Task: estimate the r²SCAN+rVV10 result for CoFe2VTa2 in #12 (remark: doubtful: it includes the strain energy of another functional's geometry).
Answer: energy of mixing from Ta2VFe3 and Ta2VCo3 in the R-3m structure 22.34 meV/atom